DFT results

A neutral In vacancy (next to 6 Ag and 6 In) in Au3Ag7In2 (space group P3m1) (48-atom cell) was studied in DFT-HSE06, where its electronic DOS in a window of about ±0.4 eV centered on the Fermi energy equals 0.257 states/eV per atom.

Within DFT-HSE06, ordered Cu₄Sn₀.₅Ge₀.₅ (space group P422, no. 89) is found to have an electronic DOS in a window of about ±0.4 eV centered on the Fermi energy of 0.209 states/eV per atom and a highest Γ-point phonon frequency of the simulation cell of 242.7 cm⁻¹.

TiNb₂Ge (space group Cmcm, no. 63) was studied in DFT-HSE06, where its electronic DOS in a window of about ±0.4 eV centered on the Fermi energy equals 0.531 states/eV per atom and its excess enthalpy over a mechanical mixture of Cmcm Ti₃Ge and Cmcm Nb₃Ge equals 59.45 meV atom⁻¹.

Ca replacing Mg in ordered SrMg₀.₅Zn₀.₅ (space group R3m, no. 160) (1 in 7) was studied in DFT-HSE06, where its electronic DOS in a window of about ±0.4 eV centered on the Fermi energy equals 0.807 states/eV per atom.

A neutral vacant Ni site (12-fold site) in Ni₇Cu₂ (space group P6̄2m, no. 189) (27-atom cell) was studied in DFT-r2SCAN, where its electronic DOS in a window of about ±0.4 eV centered on the Fermi energy equals 1.057 states/eV per atom, its spin polarization near the Fermi level equals -69.25 %, its total spin magnetic moment of the cell equals 12.94 μB and its largest atomic spin magnetic moment equals 0.790 μB.

Within r2SCAN+D3(BJ), a neutral vacant Pt site (4-fold site) in Ca₂RhPt₃Ga₄ (space group P4̄m2, no. 115) (30-atom cell) is found to have an electronic DOS in a window of about ±0.4 eV centered on the Fermi energy of 0.398 states/eV per atom.

Within DFT-r2SCAN, Zn replacing Al in Sr₂CaPt₇Al₂ (space group C2/m, no. 12) (1 in 6) is found to have an electronic DOS in a window of about ±0.4 eV centered on the Fermi energy of 0.391 states/eV per atom.

Within AM05, Ta replacing W in WAl₅ (space group C2/c, no. 15) (1 in 6) is found to have an electronic DOS in a window of about ±0.4 eV centered on the Fermi energy of 0.240 states/eV per atom.

Within DFT-HSE06, Ti2Ir13Rh (space group Cm) (close pair) is found to have an electronic DOS in a window of about ±0.4 eV centered on the Fermi energy of 0.537 states/eV per atom.

Within M11-L, Be₂Ru (space group P6₃/mmc, no. 194) is found to have an electronic DOS in a window of about ±0.4 eV centered on the Fermi energy of 0.652 states/eV per atom.

Pt₂NiAl₃ (space group R3m, no. 160) was studied in r2SCAN+SOC, where its electronic DOS in a window of about ±0.4 eV centered on the Fermi energy equals 0.473 states/eV per atom.

Within DFT-HSE06, a neutral Zr-on-Ga antisite in ScZrRuGa (space group P4mm) (32-atom cell) is found to have an electronic DOS in a window of about ±0.4 eV centered on the Fermi energy of 0.395 states/eV per atom.

Ti substituting for Zr in Hf2ZrFe9 (space group R-3m) (1 in 4) was studied in DFT-PBEsol (remark: doubtful), where its electronic DOS in a window of about ±0.4 eV centered on the Fermi energy equals 1.097 states/eV per atom, its spin polarization near the Fermi level equals -10.32 %, its total spin magnetic moment of the cell equals 49.81 μB and its largest atomic spin magnetic moment equals 1.706 μB.

Within DFT-r2SCAN, Co replacing In in InBi (indium bismuthide) (space group P4/nmm, no. 129) (1 in 16) (remark: doubtful: it relaxed to a cell whose proportions differ from the given one's by over 8%) is found to have an electronic DOS in a window of about ±0.4 eV centered on the Fermi energy of 0.409 states/eV per atom.

Within DFT-PBEsol, Mo substituting for Ti (site 1 of 3) in Ti5Co3 (space group P4/mmm) (1 in 20) is found to have an electronic DOS in a window of about ±0.4 eV centered on the Fermi energy of 1.047 states/eV per atom, a spin polarization near the Fermi level of 4.54 %, a total spin magnetic moment of the cell of 6.226 μB and a largest atomic spin magnetic moment of 0.636 μB.

A neutral Y-on-Te antisite defect (site 1 of 2) in Y₈SiBi₃Te₄ (space group R3̄m, no. 166) (32-atom cell) was studied in MS-PBEl, where its electronic DOS in a window of about ±0.4 eV centered on the Fermi energy equals 0.459 states/eV per atom.